Simulation summary

DFT-r2SCAN predicts that CeNi2B2N [I4/mmm] has a density of 7.49 g/cm³, an energy above competing phases of 43 meV/atom, a cohesive energy of 5.90 eV/atom and a states at Fermi level of 0.67 per eV per atom.